First-principles data

otherwise hydrogen-covered silicon (001)-(2×1) surface with SB steps in the nonrebonded configuration, reaction SiH2Cl2(g) → SiH2Cl* + Cl* (dissociative adsorption) at two neighbouring atoms of a step's edge (bare Si and bare Si), 4.73 nm² surface cell | r2SCAN+rVV10 | R(Si-Si) in the transition-state geometry, new bond: 3.01 Å | d(Cl–Si) at the TS (bond formed): 2.31 Å | R(Si-Cl) in the transition-state geometry, bond broken: 2.22 Å | lower bound on the magnitude of the imaginary frequency at the transition state: 69 cm-1
otherwise H-covered Si(001)-(2×1) with SB steps (rebonded), reaction Si2H6(g) → SiH3* + SiH3* (dissociative adsorption; SiH3 goes to the Si atom and SiH3 to the Ge atom) at two neighbouring rebonded atoms at a step's foot (bare Si and bare Ge), 4.73 nm² surface cell | r2SCAN+rVV10 | R(Si-Si) in the transition-state geometry, new bond: 2.82 Å | d(Si–Ge) at the TS (bond formed): 3.14 Å | d(Si–Si) at the TS (bond cleaved): 2.40 Å | lower bound on the magnitude of the imaginary frequency at the transition state: 99 cm-1
4H-SiC(11-20) covered with H, reaction SiCl2(g) + H* → SiHCl2* (insertion in a surface bond) at a surface Si atom, 1.07 nm² surface cell | r2SCAN+rVV10 | R(Si-Si) in the transition-state geometry, new bond: 2.43 Å | d(Si–H) at the TS (bond formed): 1.63 Å | R(Si-H) in the transition-state geometry, bond broken: 1.85 Å | lower bound on the magnitude of the imaginary frequency at the transition state: 308 cm-1
otherwise H-covered Si0.25Ge0.75(001)-2×1, strained to the lattice of Si (−3.0%), reaction SiHCl3(g) → SiHCl2* + Cl* (dissociative adsorption) at the two atoms of one dimer (bare Si and bare Si), 2.36 nm² cell | r2SCAN+rVV10 (remark: one random arrangement of the alloy) | R(Si-Si) in the transition-state geometry, new bond: 3.07 Å | d(Cl–Si) at the TS (bond formed): 2.41 Å | R(Si-Cl) in the transition-state geometry, bond broken: 2.16 Å | lower bound on the magnitude of the imaginary frequency at the transition state: 100 cm-1